Computed values

With r²SCAN+rVV10, we obtain for monoclinic Zn2AuSbO6 [P2/m, #10] a density of 7.65 g/cm³, an energy above competing phases of 48 meV/atom and a cohesive energy of 3.97 eV/atom.
Calculations on Zr2Se5 [P21/m] with r²SCAN+rVV10 yield a volume of 24 Å³ per atom.
With r²SCAN+rVV10, we obtain for orthorhombic Bi4TeS5 [Pmn2_1, #31] a volume of 27 Å³ per atom.
With r²SCAN+rVV10, we obtain for triclinic WMo2O7 [P-1, #2] a calculated band gap of 0.0 eV.
With r2SCAN, we obtain for Ag2Zn2SiO5 [Ibam] a density of 5.75 g/cm³, an energy above competing phases of 18 meV/atom and a cohesive energy of 4.37 eV/atom.
With r²SCAN+rVV10, we obtain for monoclinic HfWO5 [P2_1/c, #14] (non-spin-polarized) a density of 8.74 g/cm³ and a cohesive energy of 7.15 eV/atom.
With r²SCAN+DMFT at 600 K, paramagnetic, we obtain for triclinic Cu3(AsO4)2 [P-1, #2] (double counting: following, bands: r2scan, kelvin: 600) a paramagnet's largest lasting local moment along one axis by DMFT of 0.88 μB.
With r²SCAN+U, we obtain for trigonal Ni7O8 [P-3m1, #164] a density of 6.30 g/cm³, an energy above competing phases of 51 meV/atom and a states at Fermi level of 0.13 per eV per atom.